DFT results

- amorphous InGaZnO4 of low density (5.24 g/cm³), O atom (bonded to 2 In and 1 Ga; 3.46 Å from the defect) at an O vacancy (charge 0; the missing O was bonded to 2 In and 1 Zn; nearest metals In at 1.8 Å, Zn at 2.1 Å, In at 2.5 Å, Ga at 3.1 Å and Ga at 3.6 Å): r2SCAN meta-GGA (remark: such values missed their lab check; a learned potential made the glass) C_Q (e²qQ/h) of ¹⁷O 5.05 MHz, η (EFG) 0.73